DFT results

crystal; symmetry; method; remark; result; experiment
SiO₂(001) [I4̄2d]/orthorhombic P₂O₅(100) junction, fit 2; -; r2SCAN+rVV10 with HSE06 band edges; -; "Ev(SiO₂) - Ev(P₂O₅) -0.559 eV; Ec(SiO₂) - Ec(P₂O₅) -0.339 eV"; -
fcc Fe; Fm-3m; r2SCAN; -; "mass density 7.64 g/cm3; energy relative to the most stable decomposition products 102 meV atom⁻¹; crystal binding energy relative to isolated atoms 4.56 eV/atom; total DOS at the Fermi energy 0.76 per eV per atom"; density 7.65 g/cm³ (γ, fcc, high-temperature phase), cohesive energy 95.2 kcal/mol (γ, standard sublimation enthalpy)
L12 NbIr₃(100)/hexagonal MgTe(112̄0) interface; -; r2SCAN+rVV10 with HSE06 band edges; this method failed a lab check: a barrier's change between two metals on one substrate; "electron barrier height 0.878 eV; hole barrier height 2.24 eV"; -
WC-type MoP(0001)/1:2 ordered perovskite Ba₃MgNb₂O₉(0001) stack; -; r2SCAN+rVV10; this method failed a lab check: work of separation; W_sep 1.52 J/m²; -
rhombohedral Al₂O₃(011̄2)/cubic KCl(100) junction; -; r2SCAN+rVV10 with HSE06 band edges; -; "Ev(Al₂O₃) - Ev(KCl) 0.455 eV; Ec(Al₂O₃) - Ec(KCl) 2.06 eV"; -
film of GaW on a-HfO₂; -; r2SCAN with HSE06 band edges; "a learned potential made the glass; doubtful"; hole barrier height 3.81 eV; -
cubic HoTl(100)/rock-salt MgO(100) interface; -; r2SCAN+rVV10 with HSE06 band edges; "this method failed a lab check: a barrier's change between two metals on one substrate; 4f levels left out"; "electron barrier height 1.47 eV; hole barrier height 5.22 eV"; -
δ-NbN(100)/cubic InAs(100) stack; -; r2SCAN+rVV10; this method failed a lab check: work of separation; W_sep 1.12 J/m²; -
triclinic Nb₂Se₉(010)/hexagonal MoS₂(0001) stack; -; r2SCAN+rVV10; -; "W_sep 0.229 J/m²; minimum atom–atom distance between film and substrate 3.27 Å; interface dipole -0.0738 eV"; -
Co₆GaSn; No. 123; r2SCAN; -; cell volume per atom 12.2 Å^3/atom; -
cubic BeS(100)/orthorhombic Ag₂BaSnS₄(001) stack, fit 2; -; r2SCAN+rVV10; -; "W_sep 1.05 J/m²; minimum atom–atom distance between film and substrate 2.13 Å; interface dipole 1.87 eV"; -
MgCdZn2S4; I-42m; r2SCAN; -; K0 68 GPa; -
tetragonal K₂HgO₂(110)/TiO₂(101) [I4₁/amd] junction; -; r2SCAN+rVV10 with HSE06 band edges; -; "Ev(K₂HgO₂) - Ev(TiO₂) 0.468 eV; Ec(K₂HgO₂) - Ec(TiO₂) 0.163 eV"; -
CaI2 on PdS2; -; r2SCAN+rVV10 with HSE06 band edges; -; Ec(CaI₂) - Ec(PdS₂) 1.52 eV; -
P42/nmc ZrO2(001) on Fm-3m BaSe(100), fit 2; -; r2SCAN+rVV10 with HSE06 band edges; -; "Ev(ZrO₂) - Ev(BaSe) -3.08 eV; Ec(ZrO₂) - Ec(BaSe) -0.0558 eV"; -
cubic CdTe(110)/cubic InP(110) junction; -; r2SCAN+rVV10 with HSE06 band edges; -; "Ev(CdTe) - Ev(InP) 0.0373 eV; Ec(CdTe) - Ec(InP) -0.0534 eV"; -
P21/c XeF4(11-1) on R-3m GeSb2Te4(0001); -; r2SCAN+rVV10 with HSE06 band edges; -; "Ev(XeF₄) - Ev(GeSb₂Te₄) -4.49 eV; Ec(XeF₄) - Ec(GeSb₂Te₄) -0.0705 eV"; -
Cmcm CaSO4(010) on I-42m Zr3GeO8(001); -; r2SCAN+rVV10 with HSE06 band edges; -; "Ev(CaSO₄) - Ev(Zr₃GeO₈) -0.228 eV; Ec(CaSO₄) - Ec(Zr₃GeO₈) 2.27 eV"; -
tetragonal HfO₂(100)/cubic GeTe(110) junction; -; r2SCAN+rVV10 with HSE06 band edges; -; "Ev(HfO₂) - Ev(GeTe) -3.82 eV; Ec(HfO₂) - Ec(GeTe) 2.20 eV"; -
cubic TiW(111) [bcc (111)]/trigonal CaMg₂Sb₂(0001) interface, fit 4; -; r2SCAN+rVV10 with HSE06 band edges; this method failed a lab check: a barrier's change between two metals on one substrate; "electron barrier height 0.285 eV; hole barrier height 0.889 eV"; -
P4mm BaTiO3(110) on Fddd Sc2Se3(001); -; r2SCAN+rVV10; -; "W_sep 1.35 J/m²; minimum atom–atom distance between film and substrate 1.92 Å; interface dipole -0.423 eV"; -
P21/m V2O5(001) on Fm-3m HfO2(111); -; r2SCAN+rVV10; -; "W_sep 0.469 J/m²; minimum atom–atom distance between film and substrate 2.30 Å; interface dipole 0.115 eV"; -
Re/ZnTe(110) interface; -; r2SCAN with HSE06 band edges; "this method failed a lab check: a barrier's change between two contacts on one III–V crystal; this method failed a lab check: a barrier's change between two nitrides or other such compounds on Si or Ge"; "electron barrier height 1.26 eV; hole barrier height 0.699 eV"; -
cubic CuI(110)/monoclinic Ga₂O₃(100) junction, fit 2; -; r2SCAN+rVV10 with HSE06 band edges; -; "Ev(CuI) - Ev(Ga₂O₃) 3.43 eV; Ec(CuI) - Ec(Ga₂O₃) 1.81 eV"; the interface of Ga2O3 with CuI: valence band offset 0.25 eV (in size, XPS Kraut method), conduction band offset 1.25 eV (in size, XPS Kraut method)